Task: estimate the r2SCAN with HSE06 band edges result for the Cd/AlAs(110) contact (remark: this method failed a lab check: a barrier's change between two contacts on one III–V crystal; this method failed a lab check: a barrier's change between two nitrides or other such compounds on Si or Ge).
Answer: n-type Schottky barrier 1.15 eV and p-type Schottky barrier 0.843 eV

Q: What does r2SCAN+rVV10 give for 2L-PdTe2?
A: The interfacial normal stiffness is 121 GPa/nm, the interlayer shear stiffness is 48.1 GPa/nm and the z_min(upper-layer nuclei) − z_max(lower-layer nuclei) is 2.51 angstrom.